DFT results

compound; space group; system; theory; remark; result
clean (0001) surface of ruthenium; -; Al atom (bonded to O and 2 C, and to 3 Ru of the surface) of intact adsorbed AlMe2(OiPr), θ = 0.99 nm⁻²; RPBE ΔSCF on r2SCAN+rVV10 geometries; "not checked against measurements; at best metastable, as a reacted form is lower"; core-level Al 2p3/2 binding-energy shift (relative to Al bonded to O and 2 C in gaseous AlMe2(OiPr), after adding the adsorbate-free surface's work function) -1.62 eV
amorphous InGaZnO4 of low density (5.24 g/cm³); -; Ga atom (bonded to 4 O at 1.81 to 1.95 Å), defect-free, quenched sample 6; LAK on r2SCAN geometries; "such values missed their lab check; a learned potential made the glass"; quadrupole coupling C_Q of ⁷¹Ga 23.6 MHz
copper dialuminide; I4/mcm, no. 140; (301) face, outer planes as cut: Al/Al/Cu/Al at depths of 0.0/0.1/0.5/0.9 Å, axes: 6.0 × 6.0 × 4.9 Å; RPBE//rev-vdW-DF2; not checked against measurements; surface energy (at mid-range chemical potentials) 1.15 J/m²
Ni/Si-terminated NiSi(111) with one Ni atom 1.7 Å below the surface replaced by Ti; -; unit cell with b < a < c; r2SCAN+rVV10 on rescaled rev-vdW-DF2 geometries; the same calculation in rev-vdW-DF2 missed its lab check on pure metals; "substitution energy (Ti taken from solid Ti, Ni returned to ferromagnetic solid Ni) 0.87 eV; segregation energy (from the like site 4.0 Å deep, negative if this site is favored) -0.41 eV"
reaction of adsorbed NbBr₅ with adsorbed H to form adsorbed NbBr₄ and adsorbed HBr on the Si-terminated (10-12) facet of NbSi₂; -; -; optB88-vdW//rev-vdW-DF2; "the same calculation in rev-vdW-DF2 missed its lab check; a lower path, on which other bonds change too, may exist; probably too high; only an estimate, as no saddle converged; further bonds break past the saddle"; activation barrier from the separately adsorbed reactants 1.55 eV
three-step Ru(CO)₅/SiHCl₃/H₂ thermal ALD process for RuSi on Ru/Si-terminated RuSi(110) (CsCl structure); -; doses: 10 Pa for 2 s then 100 Pa for 10 s then 100 Pa for 10 s, with 5 s purges; a mean-field microkinetic model on r2SCAN+rVV10//rev-vdW-DF2 (worse than guessing on published processes); "this model missed its lab check; growth from the precursor alone may be false; the model has no sink for the precursor's carbon, so any that stays limits growth; unlimited, CVD-like growth from an endless supply of gas, off the film's composition, with solid C favoured"; "net Ru growth per cycle (200 °C) 78 atoms/nm²; net Si growth per cycle (200 °C) 3.3 atoms/nm²; net Ru growth per cycle (400 °C) 130000 atoms/nm²; net Si growth per cycle (400 °C) 51 atoms/nm²"
the gas-phase reaction NiCp2 + H2O → NiCp(OH) + CpH; -; -; ωB97M-V//PBE0-D3(BJ); "not checked against measurements; unsure, as CCSD(T) disagrees"; "reaction enthalpy at 298 K 95.0 kJ/mol; Gibbs energy of reaction at 298 K and 1 bar 77 kJ/mol; Gibbs energy of reaction at 500 K and 1 bar 65 kJ/mol; Gibbs energy of reaction at 700 K and 1 bar 54 kJ/mol"
t-hafnium oxide; -; molybdenum interstitial (Moᵢ); DFT (r2SCAN); this charge state isn't settled; distance from the Mo atom to its nearest neighbour, O (charge 0) 2.11 Å
Al(C₂H₅)₂F* on γ-TiAl(110) with Al termination; -; -; detailed balance with unit sticking on r2SCAN+rVV10//rev-vdW-DF2; "the same calculation in rev-vdW-DF2 missed its lab check on binding energies; the slab's lower magnetic state isn't used"; "log10 of the desorption rate constant in s⁻¹ (200 °C) -0.5; log10 of the desorption rate constant in s⁻¹ (300 °C) 2.8; log10 of the desorption rate constant in s⁻¹ (400 °C) 5.1"
amorphous SiO₂ surface bearing 4.1 OH groups per nm²; -; "MoO2Cl2 adsorbed on a full inhibitor layer of methanesulfonic acid (bound by MeSO3H + OH* → CH3SO3* + H2O; 3.4 per nm²), less one molecule per cell,, cell footprint 1.45 nm², gas pressure set to 10 Pa"; transition-state theory on HSE06-D3(BJ)//r2SCAN+rVV10; "not checked against measurements; one patch of a glass that a learned potential made; the slab has a lower form; with estimated vibrations"; log10 of the equilibrium fractional coverage by the intact molecule, ignoring reactions (400 °C) -7.1
surface reaction Mo(NH₂)Br₂(ads) → Mo(NH)Br₂(ads) + H(ads) on the Mo/N-terminated (001) plane of β-Mo₂N; -; -; rev-vdW-DF2; this method puts whole depositions too far uphill; reaction energy (each species adsorbed separately) -0.04 eV
monoclinic (P21/c) ZrO2 with Ga on 3.12% of the cation sites and Nb on 3.12% of the cation sites; -; stress-free, one quasi-random Zr30GaNbO64 cell; r2SCAN+rVV10; -; "effective coordination number of O 3.4; mean bond length of O 2.133 Å"
clean (110) surface of tungsten; -; "C atom (in C2H5O; bonded to 3 H and C) of reacted Si(OEt)4 (split into C6H15O3Si (on W) and C2H5O (on W)), θ = 0.88 nm⁻²"; RPBE ΔSCF on r2SCAN+rVV10 geometries; "not checked against measurements; other products may be lower"; core-level C 1s binding-energy shift (relative to C bonded to 3 H and C in gaseous Si(OEt)4, after adding the adsorbate-free surface's work function) -0.68 eV
Σ7 (321) symmetric tilt boundary about [-111] in CsCl-type NiAl with sulfur in place of aluminum; -; 3.26 at/nm² of solute; r2SCAN + Landauer transport; "this method missed its lab check on pure metals' clean boundaries; the solute changed the boundary's structure; may not be converged"; "specific resistance added to the clean boundary's 0.016 fΩ m²; specific resistance 0.756 fΩ m²; mean electron reflection probability 44.1 %; Landauer conductance per area 0.5840 ×10¹⁵ S/m²"
gas-phase reaction Hf(iBu)Cl3 → HfHCl3 + Me2C=CH2; -; -; transition-state theory on ωB97M(2)//PBE0-D3(BJ); "not checked against measurements; the saddle lies below the separated products"; "log10 of the high-pressure rate constant in s⁻¹ (200 °C) 1.1; log10 of the high-pressure rate constant in s⁻¹ (300 °C) 3.2; log10 of the high-pressure rate constant in s⁻¹ (400 °C) 4.7"
LaAuAl; Pnma, no. 62; r²SCAN geometry, b < c < a setting; r2SCAN+SOC; -; "ballistic conductance per area (across the (001) plane) 0.314 ×10¹⁵ S/m²; ballistic conductance per area (across the (100) plane) 0.358 ×10¹⁵ S/m²; ballistic conductance per area (across the (010) plane) 0.383 ×10¹⁵ S/m²; ballistic conductance per area (across the (110) plane) 0.377 ×10¹⁵ S/m²; ballistic conductance per area (across the (101) plane) 0.352 ×10¹⁵ S/m²; ballistic conductance per area (across the (011) plane) 0.363 ×10¹⁵ S/m²"
single-layer h-BN (no substrate) with Ga_B next to V_N; -; -; hybrid DFT (HSE06); "a lower bound, as the guest's own compounds aren't counted; not checked against measurements"; "formation energy when neutral (B-rich, with Ga from solid Ga) 5.78 eV; formation energy when neutral (N-rich, with Ga from solid Ga) 5.78 eV"
the gas-phase reaction [B(NCO)3]2 → 2 B(NCO)3; -; -; CCSD(T)//PBE0-D3(BJ); "not checked against measurements; the dimer is a loose pair"; dissociation enthalpy at 298 K 19.6 kJ/mol
diamond cubic silicon; -; platinum-carbon pair (Pt_Si–Cᵢ), charge -1, spin 1/2, about Cs symmetry, nucleus: Pt with 5 Si at 2.35 to 2.51 Å, part of the defect, 3.47 Å from the atom with the most spin; hybrid DFT (HSE06); -; "net spin on the atom (in its Voronoi cell) 0.002 electrons; net p spin on the atom (in its PAW sphere) 0.001 electrons; net d spin on the atom (in its PAW sphere) -0.005 electrons"
Si2N2O; Cmc21; vacancy of O, charge -2; DFT (r2SCAN); "such values missed their lab check; the frozen core may make Si's shifts 10 to 20% too large"; "initial-state Si 2p binding-energy shift from the perfect crystal (one atom 1.2 Å from the defect's centre) -2.44 eV; initial-state Si 2p binding-energy shift from the perfect crystal (one atom 1.3 Å from the defect's centre) -1.70 eV; initial-state Si 2p binding-energy shift from the perfect crystal (one atom 3.0 Å from the defect's centre) -1.96 eV; initial-state Si 2p binding-energy shift from the perfect crystal (one atom 3.3 Å from the defect's centre) -1.29 eV; initial-state Si 2p binding-energy shift from the perfect crystal (one atom 3.6 Å from the defect's centre, the 3rd highest in value of 3 sorts there) -1.48 eV; initial-state Si 2p binding-energy shift from the perfect crystal (one atom 3.6 Å from the defect's centre, the 2nd highest in value of 3 sorts there) -1.34 eV"
formation of SiH₃(OH) and SiCl(OH)(OSiH₃)₂ from HCl and Si(OH)(OSiH₃)₃ in aqueous solution; -; 1 mol dm⁻³ in pure water, undissociated forms, no explicit solvent; ωB97M-V/SMD//B3LYP-D4; checked against only a few measurements; "Gibbs energy of reaction at 25 °C 17.0 kJ/mol; electronic energy of reaction 18.0 kJ/mol"
gaseous CoMe(CO)4⁻; -; doublet, rearranged, anion of: tetracarbonyl(methyl)cobalt; ωB97X-D3(BJ); -; shortest Co-C distance 1.766 Å
near-interface dangling-bond defect on a Si atom bonded to three O atoms, in SiO₂ on the polar (0001)/(000-1) surfaces of 4H-SiC; -; 4.6 Å into the amorphous SiO2 from interface 1, the Si face, (0001), of 4H-SiC against SiO2, total charge 0, reaction: Si-H + H2O → Si-OH + H2; DFT (r2SCAN); "one path at one site in one model; only H's modes are counted; not checked against measurements"; "zero-point correction to the forward barrier (with hydrogen) -0.155 eV; zero-point correction to the forward barrier (with deuterium) -0.110 eV; zero-point correction to the reverse barrier (with hydrogen) 0.056 eV; zero-point correction to the reverse barrier (with deuterium) 0.040 eV; zero-point correction to the reaction energy (with hydrogen) -0.211 eV; zero-point correction to the reaction energy (with deuterium) -0.149 eV"
monoclinic P21/c ZrO₂ with 6.25% cation-site Ba doping and 3.12% of O sites vacant for charge compensation; -; in-plane lattice fixed to the polar phase's (111) plane at +2% biaxial strain, most stable orientation of this phase, one Zr₃₀Ba₂O₆₂ special quasirandom structure; r2SCAN+rVV10; not checked against measurements; "mean static permittivity (at fixed strain) 21.4; static permittivity normal to the film (at fixed strain, with its long axis at about 55° to the film's normal, its twofold axis at about 55° to the film's normal and the normal within its obtuse angle) 22.6; mean optical permittivity 4.95; lowest principal static permittivity (at fixed strain) 18.3; middle principal static permittivity (at fixed strain) 22.7; highest principal static permittivity (at fixed strain) 23.2"